crystal & space group & theory & modulus of rigidity [GPa] & Young's modulus [GPa] & Poisson's ratio ν & crystallographic density D_x [g/cm3] & inverse volume compressibility [GPa] & universal elastic anisotropy index \\
\hline
ordered RuAs0.5P1.5 & Pm, #6 & DFT-r2SCAN & 142 & 341 & 0.20 & 6.76 & 186 & 0.45 \\
Sr2PdGe & Amm2 & DFT-r2SCAN & 15.1 & 40.2 & 0.33 & 5.07 & 40.0 & 0.90 \\
RbKFe2S4 & C2 & r2SCAN+rVV10 & 11.3 & 29.1 & 0.29 & 3.01 & 21.7 & 3.2 \\
GaIn8Pt3 & Pm-3m, #221 & DFT-r2SCAN & 31.9 & 85.3 & 0.34 & 9.75 & 88.7 & 0.03 \\
GaCu2CoSc4 & R-3m, #166 & DFT-r2SCAN & 47.8 & 122 & 0.27 & 5.29 & 89.6 & 0.51 \\
AlAg2PdY4 & R-3m, #166 & DFT-r2SCAN & 30.4 & 80.4 & 0.32 & 6.30 & 75.9 & 0.30 \\
AuLa5Si2 & I4/mcm, #140 & DFT-r2SCAN & 16.1 & 43.7 & 0.36 & 6.78 & 48.2 & 0.50 \\
ZnNbTi6 & P4/mmm, #123 & DFT-r2SCAN & 33.6 & 90.8 & 0.35 & 5.45 & 102 & 1.5 \\